According to r2SCAN ΔSCF on r2SCAN+rVV10 geometries, a surface Zn atom (bonded to 3 S, and to S of the adsorbate; 2.1 Å below the adsorbate-free surface's top heavy atom) beside reacted EtSH (bonded to the surface, from which H2S came loose) on zinc-blende ZnS(110) with one H<sub>2</sub>S per outermost Zn, two thirds intact and one third as SH + H (coverage 0.82 per nm²) (remark: its lab check passed, but had no case like this; the surface is metastable, as it has a lower form; its calibration, in a metal, may not carry over; other products may be lower) has a core-level Zn 2p3/2 binding energy (from the vacuum level of the adsorbate-free surface, calibrated to one measured line) of 1026.51 eV.

According to r2SCAN ΔSCF on r2SCAN+rVV10 geometries, a surface Zn atom (bonded to 4 O; 1.3 Å below the adsorbate-free surface's top heavy atom; one of 2 alike) beside the adsorbed product of the step O-H* + Ti(OiPr)4 → O-Ti(OiPr)3* + iPrOH on (0001) face of wurtzite-structure ZnO after hydroxylation, carrying 5.6 OH bridges per nm² (coverage 0.92 per nm²) (remark: its lab check passed, but had no case like this; the slab has an unscreened polarization field; the slab's own field lowers the top's lines by roughly 0.2 eV against the substrate's; its calibration, in a metal, may not carry over; the product may have lower forms) has a core-level Zn 2p3/2 binding energy (from the vacuum level of the adsorbate-free surface, calibrated to one measured line) of 1024.64 eV.